r²SCAN+rVV10 gives C16H14N2O4S (space group P-1) a number of electrons in occupied 2p states per C atom of 2.7, a normalized first moment of the occupied C 2p projected density of states about the VBM of -5.00 eV, a number of electrons in occupied 1s states per H atom of 0.7, a normalized first moment of the occupied H 1s projected density of states about the VBM of -5.88 eV, a number of electrons in occupied 2p states per O atom of 4.7 and a normalized first moment of the occupied O 2p projected density of states about the VBM of -3.86 eV.

DFT (r2SCAN) gives K2CaPuO6 (space group Fm-3m) a number of electrons in occupied 2p states per O atom of 4.7 and a normalized first moment of the occupied O 2p projected density of states about the VBM of -1.79 eV.

r²SCAN+rVV10 predicts that C6H5FN2O4 (space group Pc) has a number of electrons in occupied 2p states per N atom of 3.3, a normalized first moment of the occupied N 2p projected density of states about the VBM of -5.76 eV, a number of electrons in occupied 2p states per F atom of 5.2 and a normalized first moment of the occupied F 2p projected density of states about the VBM of -5.70 eV.

r²SCAN+rVV10 predicts that La6RuSb2 (space group P-62m) has a number of electrons in occupied 5s states per Sb atom of 1.5, a centre of gravity of the occupied Sb 5s states with respect to the Fermi energy of -9.25 eV, a number of electrons in occupied 5p states per Sb atom of 3.6 and a centre of gravity of the occupied Sb 5p states with respect to the Fermi energy of -2.57 eV.